Simulation summary

| Formula | Space group | Case | Theory | Work function [eV] |
|---|---|---|---|---|
| Y5HfN6 | C2/m | (131) surface | r²SCAN | 1.8 |